Relaxed structures from a DFT study of these cases:
- Ti on Si's site with added H near the interface of nitrided SiO2 on the polar faces of 4H-SiC
- Ti on Si's site near the interface of nitrided SiO2 on the polar faces of 4H-SiC

They can include metastable forms and reference structures, such as a clean host or a free molecule. Learned potentials proposed many of the starting structures, and made any amorphous part.

A periodic cell (C83H4N13O62Si121Ti, net moment 1 μB), relaxed in r2SCAN:
284
Lattice="11.0972 0 0 -0.4268 11.089 0 -0.4669 -0.38 26.8402" pbc="T T T"
C 7.983 0.706 0.539
C 2.022 2.063 0.712
C 3.283 7.292 0.69
C 0.206 7.953 0.682
C 10.126 2.944 0.791
C 6.338 6.521 0.752
N 5.001 1.381 0.917
C 1.212 5.062 0.859
N 8.371 8.79 0.882
N 5.402 9.57 0.861
N 2.446 10.254 0.937
N 10.54 10.975 0.892
N 7.09 3.613 0.964
N 4.189 4.289 0.968
N 9.246 5.829 1
Si 7.1 10.011 1.249
Si 9.725 1.139 1.303
Si 6.677 1.907 1.343
Si 5.024 7.857 1.277
Si 1.991 8.555 1.327
Si 10.042 9.293 1.29
Si 1.573 0.328 1.356
Si 3.754 2.592 1.357
Si 0.76 3.337 1.42
Si 8.772 4.141 1.424
Si 5.838 4.782 1.43
Si 2.941 5.519 1.422
Si 8.045 7.081 1.4
Si 4.135 10.762 1.356
Si -0.162 6.255 1.46
C 1.574 0.382 3.244
C 9.679 1.138 3.207
C 6.706 1.861 3.234
C 4.99 7.777 3.194
C 1.989 8.501 3.225
C 10.121 9.243 3.204
C 7.125 10.033 3.179
C 4.139 10.737 3.244
C 3.709 2.595 3.253
C 0.741 3.339 3.286
C 8.825 4.093 3.291
C 5.851 4.834 3.296
C 2.879 5.568 3.289
C -0.123 6.293 3.31
C 7.975 7.062 3.274
Si 8.833 10.491 3.839
Si 6.273 0.145 3.872
Si 3.283 0.873 3.885
Si 0.296 1.609 3.877
Si 8.402 2.358 3.881
Si 5.424 3.094 3.89
Si 2.45 3.834 3.906
Si 10.541 4.567 3.913
Si 7.552 5.334 3.916
Si 4.579 6.067 3.901
Si 1.587 6.79 3.902
Si 9.685 7.542 3.898
Si 6.695 8.302 3.856
Si 3.707 9.01 3.859
Si 0.718 9.742 3.867
C 8.831 10.484 5.747
C 6.273 0.143 5.774
C 3.287 0.877 5.779
C 0.295 1.612 5.768
C 8.406 2.358 5.774
C 5.431 3.099 5.778
C 2.444 3.839 5.788
C 10.54 4.577 5.79
C 7.551 5.33 5.797
C 4.575 6.068 5.791
C 1.583 6.792 5.792
C 9.682 7.54 5.784
C 6.69 8.287 5.767
C 3.707 9.008 5.768
C 0.723 9.739 5.765
Si 1.577 0.374 6.388
Si 9.683 1.117 6.381
Si 6.703 1.865 6.409
Si 3.729 2.606 6.396
Si 0.727 3.344 6.39
Si 8.827 4.09 6.399
Si 5.847 4.829 6.417
Si 2.871 5.566 6.412
Si -0.134 6.309 6.403
Si 7.973 7.055 6.413
Si 4.99 7.789 6.416
Si 2.003 8.515 6.412
Si 10.112 9.26 6.399
Si 7.124 10.003 6.402
Si 4.139 10.734 6.405
C 1.579 0.372 8.275
C 9.679 1.116 8.259
C 6.701 1.868 8.3
C 3.738 2.61 8.27
C 0.722 3.352 8.265
C 8.82 4.096 8.273
C 5.842 4.827 8.309
C 2.873 5.564 8.295
C -0.139 6.315 8.282
C 7.975 7.051 8.308
C 4.988 7.784 8.312
C 2 8.511 8.309
C 10.113 9.259 8.291
C 7.123 10 8.301
C 4.14 10.733 8.302
Si 2.031 2.108 8.845
Si -0.138 -0.103 8.909
Si 7.98 0.636 8.931
Si 4.993 1.371 8.935
Si 10.087 2.846 8.856
Si 7.125 3.598 8.933
Si 1.156 5.102 8.887
Si 9.261 5.811 8.928
Si 6.267 6.551 8.945
Si 0.288 8.028 8.944
Si 8.408 8.777 8.939
Si 2.434 10.232 8.939
Si 4.14 4.327 8.951
Si 3.283 7.282 8.958
Si 5.416 9.502 8.954
C 2.053 2.188 10.668
C 10.079 2.848 10.71
C 10.87 -0.122 10.781
C 7.97 0.643 10.834
C 4.997 1.373 10.834
C 7.133 3.603 10.831
C 1.153 5.126 10.755
C 9.265 5.808 10.832
C 6.272 6.548 10.843
C 8.406 8.773 10.838
C 2.47 10.166 10.824
C 4.151 4.331 10.865
C 3.279 7.263 10.869
C 0.275 8.023 10.858
C 5.419 9.49 10.86
Si 0.722 3.36 11.149
Si 9.69 1.159 11.436
Si 8.858 4.072 11.435
Si 7.983 7.047 11.443
Si 6.693 1.882 11.451
Si 3.698 2.594 11.482
Si 5.863 4.827 11.483
Si 2.844 5.537 11.493
Si -0.129 6.287 11.488
Si 4.985 7.756 11.5
Si 1.983 8.485 11.499
Si 10.11 9.272 11.483
Si 7.121 10.003 11.466
Si 4.134 10.737 11.493
Ti 1.582 0.441 11.551
H 3.134 0.922 12.278
C 0.75 3.297 12.881
C 9.73 1.172 13.337
C 6.689 1.885 13.325
C 8.001 7.058 13.31
C 3.699 2.633 13.435
C 8.904 4.052 13.357
C 5.91 4.834 13.399
C 2.825 5.505 13.432
C -0.128 6.251 13.443
C 4.972 7.72 13.425
C 1.968 8.488 13.393
C 10.124 9.309 13.402
C 7.124 10.01 13.356
C 4.155 10.703 13.408
C 1.579 0.418 13.757
Si 8.414 2.36 13.932
Si 2.213 3.744 13.909
Si -0.373 4.383 13.894
Si 7.664 5.331 13.931
Si 6.274 0.158 13.977
Si 0.354 1.837 13.963
Si 5.444 3.135 14.016
Si 9.678 7.579 13.971
Si 6.702 8.263 13.982
Si 3.69 8.975 13.958
Si 8.819 10.552 13.955
Si 3.34 0.885 14.101
Si 4.555 5.961 14.062
Si 1.565 6.726 14.095
Si 0.72 9.732 14.142
C 0.723 3.341 15.207
O 7.945 5.442 15.549
H 6.715 8.256 15.464
O 8.428 2.197 15.574
O 3.488 8.908 15.582
O 8.6 10.741 15.595
N 6.353 0.415 15.72
O 3.708 0.983 15.716
O 4.553 5.677 15.704
N 9.508 7.757 15.686
N 5.432 3.116 15.777
N 1.629 6.758 15.879
N 0.741 9.374 15.876
Si 7.974 0.759 16.212
Si 5.13 1.481 16.341
H 0.7 3.333 16.296
Si 2.143 8.391 16.328
Si 8.985 6.301 16.444
Si 5.023 4.502 16.746
O 10.35 5.417 16.717
Si -0.624 8.74 16.74
Si 0.608 6.221 17.197
O 6.12 5.182 17.737
O 7.971 0.876 17.792
O 3.918 3.925 17.83
O 8.232 6.76 17.768
O 0.022 7.642 17.76
O 2.614 8.352 17.851
O 9.749 9.656 17.861
O 4.997 1.55 17.96
Si 6.88 6.355 18.541
O 1.161 5.621 18.624
O 5.97 7.688 18.693
O 0.299 0.627 18.82
Si 4.022 2.594 18.766
O 2.553 1.95 18.95
Si 10.018 10.459 19.234
Si 7.642 0.394 19.291
O 6.048 10.348 19.328
Si 2.486 8.823 19.376
O 2.082 10.387 19.359
Si 1.744 0.713 19.556
Si 5.553 8.845 19.749
O 9.022 -0.228 19.82
O 7.435 5.818 19.953
Si 0.688 6.355 20.036
O 3.966 8.777 20.015
O 10.146 6.213 20.128
O 1.448 7.81 20.116
O 7.413 1.742 20.15
O 4.615 2.844 20.239
O -0.367 9.794 20.569
Si 8.807 5.525 20.765
O 8.927 3.898 20.879
O 6.253 8.45 21.145
O 1.44 0.847 21.158
Si 7.92 2.714 21.355
O 1.192 5.625 21.399
Si 5.126 2.627 21.753
Si 0.221 10.669 21.828
O 6.55 3.386 21.923
O 5.428 1.077 22.147
O 8.575 6.149 22.228
O 7.6 10.431 22.172
O 8.657 1.84 22.508
Si 6.611 9.209 22.509
O 10.537 0.053 22.768
O 3.985 3.125 22.768
O 1.269 9.901 22.799
Si 8.982 0.332 23.006
Si 1.291 5.777 23
O 5.303 9.81 23.237
O 2.344 6.923 23.438
Si 5.278 0.239 23.524
Si 7.727 6.615 23.499
O 7.333 8.169 23.468
O 1.828 4.375 23.572
O 6.394 5.708 23.663
O -0.103 6.131 23.728
O 3.719 0.228 23.872
Si 3.185 3.665 24.052
Si 2.037 10.358 24.159
O 8.637 0.015 24.575
O 4.586 7.321 24.687
O 6.146 0.865 24.763
O 4.201 4.683 24.792
Si 5.296 5.867 24.827
O 8.631 6.535 24.816
Si 2.989 7.524 24.784
O 2.573 9.059 24.933
O 1.502 0.131 25.122
O 2.651 2.531 25.076
Si 10.124 6.053 25.091
O -0.056 2.16 25.201
O 8.266 2.372 25.342
Si 7.603 0.867 25.506
O 9.982 4.47 25.454
Si 1.42 1.653 25.678
Si 9.732 2.913 25.813
O 2.525 6.701 26.113
O -0.287 7.149 26.112
O 6.134 5.875 26.203
H 0.791 4.688 26.609

A periodic cell (C83H4N13O62Si121Ti, charge -3, net moment 2 μB), relaxed in r2SCAN:
284
Lattice="11.0972 0 0 -0.4268 11.089 0 -0.4669 -0.38 26.8402" pbc="T T T"
C 7.985 0.702 0.537
C 2.014 2.062 0.715
C 3.282 7.294 0.699
C 0.202 7.952 0.69
C 10.118 2.949 0.795
C 6.334 6.521 0.76
N 4.992 1.39 0.904
C 1.212 5.059 0.857
N 8.364 8.795 0.886
N 5.397 9.563 0.852
N 2.448 10.254 0.934
N 10.54 10.972 0.89
N 7.081 3.609 0.96
N 4.184 4.292 0.965
N 9.245 5.831 0.991
Si 9.721 1.143 1.305
Si 5.02 7.858 1.286
Si 1.991 8.556 1.338
Si 10.038 9.293 1.301
Si 7.085 10.025 1.264
Si 1.569 0.322 1.369
Si 6.675 1.889 1.357
Si 3.751 2.594 1.361
Si 0.752 3.338 1.428
Si 8.766 4.137 1.436
Si 5.836 4.783 1.437
Si 2.938 5.523 1.43
Si 8.044 7.085 1.407
Si 4.149 10.766 1.37
Si -0.164 6.25 1.469
C 1.573 0.383 3.245
C 9.677 1.136 3.208
C 6.704 1.864 3.239
C 4.989 7.78 3.199
C 1.99 8.5 3.227
C 10.121 9.242 3.205
C 7.125 10.034 3.185
C 4.138 10.739 3.248
C 3.708 2.596 3.25
C 0.74 3.338 3.288
C 8.823 4.094 3.293
C 5.848 4.837 3.295
C 2.875 5.569 3.291
C -0.127 6.295 3.312
C 7.97 7.059 3.274
Si 8.834 10.486 3.848
Si 6.273 0.147 3.865
Si 3.284 0.871 3.889
Si 0.296 1.604 3.882
Si 8.4 2.361 3.879
Si 5.428 3.097 3.894
Si 2.451 3.833 3.911
Si 10.537 4.57 3.911
Si 7.55 5.332 3.917
Si 4.578 6.068 3.905
Si 1.584 6.791 3.902
Si 9.68 7.544 3.902
Si 6.701 8.305 3.864
Si 3.705 9.016 3.865
Si 0.719 9.744 3.871
C 8.836 10.486 5.75
C 6.278 0.143 5.772
C 3.292 0.877 5.778
C 0.301 1.611 5.768
C 8.413 2.357 5.77
C 5.436 3.1 5.775
C 2.448 3.838 5.787
C 10.543 4.577 5.785
C 7.554 5.33 5.797
C 4.578 6.07 5.793
C 1.586 6.79 5.79
C 9.685 7.539 5.783
C 6.694 8.289 5.771
C 3.711 9.008 5.77
C 0.727 9.738 5.764
Si 1.583 0.373 6.404
Si 9.689 1.118 6.391
Si 6.709 1.865 6.41
Si 3.734 2.604 6.401
Si 0.728 3.344 6.393
Si 8.83 4.089 6.401
Si 5.849 4.828 6.423
Si 2.874 5.564 6.42
Si -0.131 6.308 6.407
Si 7.977 7.056 6.418
Si 4.992 7.791 6.425
Si 2.005 8.514 6.419
Si 10.117 9.26 6.407
Si 7.129 10.006 6.411
Si 4.144 10.735 6.415
C 1.585 0.37 8.278
C 9.684 1.117 8.259
C 6.707 1.87 8.294
C 3.746 2.609 8.261
C 0.721 3.355 8.255
C 8.823 4.097 8.273
C 5.844 4.827 8.31
C 2.876 5.561 8.299
C -0.137 6.315 8.282
C 7.977 7.053 8.309
C 4.989 7.785 8.317
C 2.002 8.507 8.303
C 10.117 9.259 8.286
C 7.128 10.002 8.304
C 4.143 10.733 8.302
Si -0.13 -0.104 8.942
Si 7.986 0.64 8.94
Si 4.997 1.372 8.94
Si 2.034 2.112 8.854
Si 10.094 2.844 8.862
Si 7.128 3.597 8.935
Si 1.157 5.099 8.894
Si 9.264 5.813 8.93
Si 0.291 8.033 8.948
Si 8.417 8.781 8.947
Si 4.141 4.318 8.968
Si 6.269 6.553 8.95
Si 3.282 7.282 8.967
Si 5.418 9.508 8.969
Si 2.435 10.226 8.971
C 2.06 2.261 10.639
C 10.081 2.852 10.713
C 10.867 -0.115 10.775
C 7.967 0.654 10.835
C 5.011 1.378 10.823
C 7.137 3.607 10.831
C 1.148 5.142 10.76
C 9.267 5.811 10.832
C 6.276 6.549 10.846
C 8.414 8.772 10.843
C 2.497 10.119 10.813
C 4.159 4.316 10.875
C 3.284 7.247 10.875
C 0.276 8.033 10.859
C 5.426 9.497 10.868
Si 0.73 3.368 11.148
Si 9.711 1.136 11.424
Si 6.689 1.879 11.442
Si 8.863 4.071 11.429
Si 7.987 7.055 11.437
Si 3.675 2.542 11.508
Si 5.858 4.825 11.477
Si 2.854 5.526 11.487
Si -0.127 6.304 11.479
Si 4.986 7.766 11.492
Si 1.992 8.498 11.485
Si 10.126 9.315 11.468
Si 7.125 10.009 11.456
Si 4.093 10.752 11.495
Ti 1.639 0.516 11.633
H 3.226 0.915 12.189
C 0.757 3.288 12.885
C 9.729 1.175 13.335
C 6.687 1.89 13.326
C 8.008 7.062 13.312
C 8.907 4.056 13.355
C 5.917 4.841 13.4
C 2.825 5.514 13.43
C -0.127 6.256 13.438
C 4.976 7.722 13.425
C 1.969 8.497 13.405
C 10.132 9.316 13.409
C 7.134 10.014 13.356
C 4.167 10.696 13.421
C 3.71 2.67 13.463
C 1.567 0.424 13.86
Si 8.419 2.359 13.917
Si 2.221 3.75 13.912
Si -0.364 4.379 13.884
Si 7.667 5.334 13.919
Si 8.832 10.559 13.943
Si 6.274 0.154 13.964
Si 3.332 0.9 14.047
Si 0.364 1.821 13.979
Si 5.437 3.145 14.011
Si 4.556 5.966 14.047
Si 9.688 7.589 13.957
Si 6.706 8.271 13.97
Si 3.694 8.982 13.957
Si 1.567 6.732 14.075
Si 0.724 9.766 14.16
C 0.718 3.369 15.208
H 6.723 8.258 15.455
O 8.436 2.205 15.572
O 7.933 5.442 15.551
O 3.501 8.878 15.592
O 8.614 10.739 15.599
N 6.371 0.411 15.722
O 3.734 0.993 15.696
O 4.56 5.678 15.704
N 9.52 7.744 15.69
N 5.467 3.12 15.789
N 1.621 6.735 15.883
N 0.751 9.351 15.908
Si 7.988 0.763 16.189
Si 5.143 1.48 16.316
H 0.69 3.378 16.298
Si 2.146 8.366 16.315
Si 8.979 6.297 16.433
Si 5.027 4.495 16.728
Si -0.611 8.717 16.741
O 10.327 5.404 16.754
Si 0.6 6.204 17.188
O 7.996 0.879 17.781
O 3.92 3.922 17.828
O 6.104 5.181 17.754
O 8.222 6.764 17.764
O 0.016 7.618 17.784
O 2.623 8.309 17.85
O 9.749 9.629 17.874
O 5.008 1.542 17.952
Si 6.871 6.36 18.527
O 1.155 5.606 18.63
Si 4.024 2.58 18.737
O 5.958 7.694 18.692
O 0.279 0.628 18.822
O 2.551 1.937 18.926
Si 10.008 10.45 19.227
Si 7.643 0.396 19.264
O 2.058 10.371 19.327
O 6.043 10.355 19.317
Si 2.479 8.81 19.355
Si 1.738 0.705 19.529
Si 5.544 8.856 19.737
O 9.011 -0.236 19.819
O 7.421 5.838 19.954
Si 0.677 6.357 20.022
O 3.956 8.796 20.013
O 7.407 1.738 20.135
O 10.132 6.22 20.13
O 1.448 7.808 20.121
O 4.593 2.82 20.23
O -0.375 9.797 20.573
Si 8.792 5.53 20.755
O 8.909 3.899 20.858
O 1.452 0.844 21.137
O 6.244 8.464 21.136
Si 7.905 2.713 21.337
O 1.169 5.63 21.395
Si 5.11 2.618 21.74
Si 0.221 10.681 21.82
O 6.533 3.387 21.898
O 5.432 1.075 22.146
O 8.565 6.131 22.228
O 7.61 10.427 22.171
O 8.642 1.845 22.492
Si 6.612 9.211 22.504
O 10.536 0.083 22.75
O 3.973 3.116 22.758
O 1.264 9.916 22.795
Si 8.977 0.342 23.007
Si 1.27 5.781 22.998
O 5.309 9.814 23.235
O 2.314 6.933 23.435
O 7.331 8.158 23.449
Si 5.287 0.243 23.532
O 1.823 4.377 23.549
Si 7.721 6.603 23.502
O 6.388 5.699 23.66
O -0.122 6.123 23.727
O 3.724 0.233 23.861
Si 3.171 3.661 24.045
Si 2.038 10.37 24.158
O 8.636 0.016 24.567
O 4.572 7.315 24.629
O 6.16 0.867 24.757
O 4.192 4.681 24.77
Si 5.284 5.868 24.825
O 8.626 6.532 24.813
Si 2.98 7.525 24.781
O 2.579 9.066 24.911
O 1.499 0.141 25.108
O 2.633 2.529 25.058
Si 10.117 6.048 25.108
O -0.063 2.156 25.195
O 8.27 2.369 25.329
O 9.975 4.461 25.437
Si 7.614 0.864 25.531
Si 1.409 1.655 25.697
Si 9.73 2.908 25.831
O 2.532 6.708 26.107
O -0.291 7.15 26.107
O 6.11 5.895 26.195
H 0.795 4.686 26.607

A periodic cell (C83H4N13O62Si121Ti, charge -4, net moment 1 μB), relaxed in r2SCAN:
284
Lattice="11.0972 0 0 -0.4268 11.089 0 -0.4669 -0.38 26.8402" pbc="T T T"
C 7.99 0.708 0.546
C 2.015 2.068 0.722
C 3.283 7.292 0.686
C 0.202 7.949 0.679
C 10.12 2.955 0.807
C 6.337 6.521 0.751
N 4.995 1.399 0.908
C 1.218 5.057 0.867
N 8.362 8.8 0.891
N 5.397 9.566 0.853
N 2.449 10.257 0.939
N 10.543 10.973 0.898
N 7.082 3.61 0.97
N 4.186 4.295 0.974
N 9.249 5.827 0.994
Si 9.724 1.151 1.314
Si 5.02 7.858 1.275
Si 1.991 8.555 1.328
Si 10.04 9.293 1.302
Si 7.083 10.037 1.27
Si 1.572 0.328 1.379
Si 6.679 1.888 1.368
Si 3.752 2.596 1.368
Si 0.752 3.34 1.438
Si 8.768 4.137 1.447
Si 5.841 4.789 1.443
Si 2.941 5.529 1.436
Si 8.047 7.085 1.404
Si 4.154 10.775 1.378
Si -0.161 6.248 1.47
C 9.68 1.141 3.22
C 4.991 7.783 3.197
C 1.992 8.504 3.227
C 10.125 9.243 3.21
C 7.13 10.04 3.19
C 1.575 0.391 3.255
C 6.706 1.873 3.252
C 3.71 2.601 3.261
C 0.744 3.342 3.303
C 8.829 4.097 3.307
C 5.851 4.842 3.304
C 2.876 5.574 3.3
C -0.127 6.298 3.318
C 7.971 7.061 3.275
C 4.141 10.746 3.256
Si 6.278 0.153 3.859
Si 3.285 0.877 3.89
Si 0.3 1.608 3.893
Si 8.404 2.368 3.885
Si 5.428 3.106 3.903
Si 2.456 3.839 3.922
Si 10.542 4.576 3.92
Si 7.556 5.335 3.92
Si 4.581 6.071 3.905
Si 1.586 6.796 3.899
Si 9.683 7.547 3.902
Si 6.708 8.31 3.86
Si 3.709 9.023 3.859
Si 0.724 9.753 3.872
Si 8.842 10.491 3.85
C 6.293 0.154 5.774
C 3.302 0.888 5.79
C 0.312 1.623 5.79
C 8.423 2.367 5.785
C 5.44 3.108 5.791
C 2.455 3.846 5.806
C 10.557 4.583 5.804
C 7.568 5.335 5.808
C 4.586 6.076 5.801
C 1.597 6.8 5.797
C 9.701 7.544 5.793
C 6.708 8.295 5.77
C 3.725 9.017 5.77
C 0.74 9.753 5.776
C 8.851 10.499 5.759
Si 1.594 0.389 6.42
Si 9.699 1.133 6.405
Si 6.716 1.875 6.415
Si 3.735 2.612 6.418
Si 0.739 3.351 6.42
Si 8.845 4.095 6.418
Si 5.861 4.837 6.426
Si 2.878 5.572 6.43
Si -0.115 6.313 6.421
Si 7.99 7.062 6.419
Si 5.006 7.799 6.418
Si 2.019 8.524 6.413
Si 10.128 9.269 6.406
Si 7.142 10.014 6.403
Si 4.16 10.747 6.405
C 1.593 0.392 8.315
C 9.687 1.138 8.284
C 6.705 1.884 8.308
C 3.735 2.619 8.291
C 0.729 3.359 8.295
C 8.84 4.101 8.301
C 5.856 4.835 8.317
C 2.873 5.566 8.319
C -0.121 6.316 8.309
C 7.988 7.057 8.313
C 5 7.792 8.311
C 2.015 8.519 8.301
C 10.125 9.267 8.287
C 7.137 10.008 8.299
C 4.16 10.747 8.296
Si -0.136 -0.097 8.939
Si 7.98 0.648 8.935
Si 4.994 1.388 8.949
Si 2.029 2.139 8.927
Si 10.115 2.861 8.921
Si 1.158 5.085 8.949
Si 9.274 5.82 8.948
Si 6.279 6.561 8.949
Si 0.302 8.043 8.948
Si 8.424 8.786 8.943
Si 2.46 10.236 8.947
Si 7.142 3.609 8.952
Si 4.153 4.332 8.964
Si 3.293 7.291 8.958
Si 5.43 9.513 8.95
C 2.051 2.258 10.749
C 10.847 -0.111 10.778
C 7.942 0.656 10.819
C 10.104 2.861 10.796
C 1.146 5.104 10.839
C 9.277 5.821 10.848
C 6.284 6.558 10.844
C 0.293 8.048 10.847
C 8.419 8.776 10.837
C 2.557 10.131 10.789
C 4.977 1.397 10.85
C 7.154 3.618 10.852
C 4.175 4.34 10.864
C 3.295 7.258 10.852
C 5.444 9.494 10.851
Si 9.667 1.13 11.418
Si 6.686 1.895 11.45
Si 0.73 3.345 11.384
Si 7.993 7.06 11.446
Ti 1.636 0.39 11.505
Si 3.683 2.633 11.515
Si 8.882 4.094 11.493
Si 5.874 4.84 11.485
Si 2.868 5.546 11.484
Si -0.117 6.324 11.498
Si 4.992 7.765 11.489
Si 2.014 8.504 11.468
Si 10.123 9.306 11.478
Si 7.134 10.009 11.45
Si 4.16 10.74 11.464
C 0.728 3.259 13.202
C 9.672 1.125 13.286
C 6.698 1.909 13.324
C 8.003 7.071 13.311
C 1.996 8.521 13.346
C 7.11 10.012 13.341
C 8.928 4.097 13.44
C 5.905 4.848 13.394
C 2.861 5.55 13.368
C -0.101 6.322 13.41
C 4.978 7.745 13.417
C 10.121 9.314 13.401
C 4.149 10.751 13.361
C 3.681 2.663 13.455
C 1.615 0.36 13.685
Si 6.266 0.175 13.942
Si 8.433 2.372 13.933
Si 7.64 5.354 13.948
Si 3.696 9.024 13.927
Si 8.801 10.53 13.94
Si 0.278 1.596 13.963
Si 5.431 3.145 14.005
Si 4.555 5.987 14.04
Si 1.626 6.791 14.029
Si 9.688 7.593 13.965
Si 6.702 8.277 13.97
Si 3.31 0.91 14.058
Si 2.254 3.896 14.065
Si -0.324 4.534 14.05
Si 0.735 9.736 14.125
H 0.058 1.731 15.421
H 6.714 8.284 15.452
O 8.42 2.183 15.578
C 0.986 4.339 15.592
O 7.788 5.525 15.574
O 3.513 9.011 15.55
O 8.575 10.717 15.589
N 6.337 0.408 15.697
O 3.691 0.988 15.686
O 4.551 5.668 15.69
N 9.508 7.734 15.681
N 5.435 3.11 15.778
N 1.754 6.836 15.758
N 0.761 9.37 15.873
H 0.694 3.386 16.041
Si 7.959 0.74 16.182
Si 5.112 1.47 16.304
Si 2.183 8.405 16.283
Si 8.891 6.33 16.465
Si 4.997 4.487 16.727
Si -0.496 8.559 16.736
O 10.121 5.358 16.81
Si 0.711 5.802 16.875
O 0.18 7.373 17.598
O 8.076 6.902 17.731
O 7.949 0.83 17.773
O 3.895 3.891 17.818
O 6.061 5.165 17.763
O 2.727 8.388 17.799
O 4.959 1.51 17.932
O 9.916 9.437 17.933
O 1.175 5.415 18.514
Si 6.797 6.371 18.53
Si 3.968 2.543 18.718
O 5.812 7.64 18.758
O 0.183 0.593 18.868
O 2.489 1.904 18.885
Si 7.614 0.298 19.244
Si 10.004 10.335 19.245
Si 2.434 8.793 19.306
O 1.969 10.346 19.299
O 5.954 10.324 19.298
Si 1.671 0.685 19.514
O 8.514 10.631 19.729
Si 0.662 6.266 19.816
Si 5.445 8.842 19.771
O 7.404 5.812 19.919
O 10.11 6.144 20.004
O 1.388 7.75 19.967
O 7.445 1.632 20.142
O 3.863 8.81 20.078
O 4.544 2.737 20.216
O -0.399 9.772 20.64
Si 8.793 5.484 20.682
O 8.889 3.849 20.797
O 1.438 0.839 21.131
O 6.186 8.489 21.157
Si 7.902 2.667 21.307
O 1.135 5.646 21.293
Si 5.096 2.56 21.717
O 6.515 3.341 21.833
Si 0.217 10.686 21.845
O 5.437 1.027 22.149
O 8.579 6.075 22.171
O 7.641 10.415 22.17
O 8.631 1.843 22.5
Si 6.634 9.207 22.514
O 10.545 0.11 22.783
O 3.982 3.063 22.752
O 1.271 9.93 22.813
Si 1.265 5.781 22.892
Si 8.98 0.346 23.023
O 5.371 9.811 23.313
O 1.84 4.374 23.436
O 2.307 6.921 23.391
O 7.38 8.122 23.399
Si 7.746 6.56 23.45
Si 5.307 0.235 23.562
O 6.396 5.682 23.639
O -0.104 6.102 23.69
O 3.746 0.21 23.896
Si 3.159 3.659 24.003
Si 2.047 10.36 24.179
O 8.622 0.018 24.578
O 4.563 7.296 24.591
O 4.186 4.675 24.727
O 6.163 0.904 24.773
Si 5.286 5.857 24.801
O 8.645 6.486 24.766
Si 2.967 7.494 24.751
O 2.566 9.035 24.909
O 2.598 2.555 25.036
O 1.518 0.139 25.13
Si 10.145 6.035 25.077
O -0.075 2.128 25.201
O 8.277 2.38 25.338
O 10.014 4.454 25.438
Si 7.616 0.879 25.549
Si 1.406 1.658 25.703
Si 9.739 2.909 25.845
O 2.536 6.684 26.092
O -0.296 7.147 26.089
O 6.096 5.885 26.182
H 0.802 4.681 26.619
